Calculated properties

Task: estimate the r2SCAN on HSE06 geometries result for a fluorine–yttrium defect pair (F_O–Y_Hf) in HfO₂ (hafnium oxide) (space group Pca2₁) (charge -1, spin 1/2, on the O site with 3 Hf at a mean 2.10 Å, about C1 symmetry, nucleus: Y with 7 O at 2.14 to 2.91 Å and 1 F at 2.36 Å, part of the defect, 3.88 Å from the atom with the most spin) (remark: hardly checked against measurements for such a metal; this charge is never the stable one; the electron may be partly the host's own; the isotropic part lacks core polarization).
Answer: A_iso(⁸⁹Y) -0.16 MHz and ⁸⁹Y uniaxial hyperfine constant (A∥ − a_iso)/2 -0.11 MHz